1. CuAl2 (copper dialuminide) (I4/mcm), S at an interstitial site (S_i), lowest-energy site, S coordinated by 4 Al, S from H2S with H2 released: PBEsol on rescaled r2SCAN geometries (remark: not checked against measurements) solution energy without ZPE correction 0.62 eV, ZPE-corrected solution energy (ZPE from r2SCAN) 0.55 eV
2. amorphous Si4O5N2, one triplet O2 molecule, at one cell's lowest site, centred 2.69 Å from the nearest atom of the undisturbed glass, closest contact O to O 2.77 Å: rev-vdW-DF2 on r2SCAN+rVV10 geometries (remark: not checked against measurements; a learned potential made the glass; the search can miss sites where the gas takes an electron or reacts) E(host + dissolved gas) − E(host) − E(free gas) -0.10 eV